Computed values

At the PBEsol at r²SCAN's lattice level, a defect pair of a phosphorus dopant on a silicon site and a nitrogen dopant on an oxygen site in zircon-type HfO4Si (charge +1, Cs symmetry, local vibrational mode: the only one) (remark: its lab check passed, but had no case like this; may lie within the host's longitudinal optical band) shows a harm. freq. of 1100 cm^-1.
According to r²SCAN, iron diffusion by exchange with a vacancy in Ni3Si [Pm-3m] (on the Ni sublattice, in a pair with one Ni vacancy) (remark: not checked against measurements) has an impurity–vacancy binding energy (positive if attractive) of 0.05 eV.
At the PBEsol level, the Ta site occupied by La in a stack of amorphous Ta2O5 between two TiN(001) contacts with an extra 5.2 O per nm² (2.9 Å from the outermost electrode layer at interface 1, site with 1 N + 6 O nearest neighbours, areal density 8.6×10¹³ cm⁻²) (remark: one site in one model) shows a defect-induced gain in Bader electrons of the electrode of -0.48 and a QTAIM atomic charge of La of 2.12 e.
At the PBEsol ΔSCF on r²SCAN+rVV10 geometries level, a surface Hf atom (bonded to 6 O, and to O of the adsorbate; 1.6 Å below the adsorbate-free surface's top heavy atom; one of 3 alike) beside intact adsorbed Co(CO)3(NO) on OH-terminated m-HfO2(-111) (terminal OH: 2.3 nm⁻², bridging OH: 2.3 nm⁻²) (surface concentration Γ = 0.76 nm⁻²) (remark: its lab check passed, but had no case like this; a bond of the surface opens; less sure for a transition metal in a compound) shows an E_B(Hf 4f7/2) − E_B(substrate Hf 4f7/2) of 0.15 eV.